Simulation summary

Q: What does r²SCAN give for In5As2Sb3 (C2/m)?
A: The average DOS within approximately ±0.4 eV of the Fermi level is 0.475 states/eV per atom.

Task: estimate the SOGGA result for C substituting for N (next to 4 Sc and 2 Y) in Y2Sc3InN6 (P2/m) (1 in 12).
Answer: calculated HOMO-LUMO energy gap ΔE_HL 0.000 eV

Task: estimate the HSE06 result for a vanadium-on-tin substitution in Sr2PbO4-type cadmium stannate (1 in 4).
Answer: energy of substitution -2.36 eV

Task: estimate the SG4 result for TaW2Mo (P4mm) (remark: doubtful: it includes the strain energy of another functional's geometry).
Answer: formation energy per atom -0.11 eV atom⁻¹